According to r2SCAN+rVV10, the reaction Ru(EtCp)(NC4H4) → C11H12NRu* + H* (by C-H scission, on the surface's metal atoms; Ru(EtCp)(NC4H4) = (ethylcyclopentadienyl)(pyrrolyl)ruthenium) at a full inhibitor layer of bis(dimethylamino)dimethylsilane (bound by SiMe2(NMe2)2 → SiC4H12N* + C2H6N*; 1.1 per nm²) on pristine (100) surface of TiN (surface cell area 1.78 nm²) (remark: an unconfirmed saddle) has a Bader charge of the reacting Ti atom at the transition state of 1.87 e, a Bader charge of the reacting C atom at the transition state of 0.14 e and a Bader charge of the reacting H atom at the transition state of -0.28 e.